DFT results

Formula & Space group & Theory & Result \\
\hline
VW3Co4Ge4 & Pm & BLYP & DOS near EF (about ±0.4 eV) 0.738 states/eV per atom \\
MnCuSrTe3 & P2_1/m & r²SCAN+rVV10 & DOS near EF (about ±0.4 eV) 0.477 states/eV per atom; spin polarization near the Fermi level 66.92 %; largest local spin magnetic moment μ_spin 4.327 μ_B \\